Computed values

When the recoil ejection of O from the surface of O-modified Al(111) (14.5 O nm⁻² added to the bare surface) (kick along the outward normal to the O atom, which has 3 O-Al bonds to the surface and is outermost, 0.83 nm² cell at 0 K, one trajectory after a recoil of 11.43 eV) is calculated with r²SCAN molecular dynamics, the backward pull on the O atom 4.69 fs into the trajectory is 5.38 eV/Å, the backward pull on the O atom 10.04 fs into the trajectory is 6.10 eV/Å, the backward pull on the O atom 15.58 fs into the trajectory is 4.33 eV/Å, the backward pull on the O atom 24.03 fs into the trajectory is 1.61 eV/Å, the backward pull on the O atom 34.04 fs into the trajectory is 1.12 eV/Å and the backward pull on the O atom 43.59 fs into the trajectory is 0.84 eV/Å.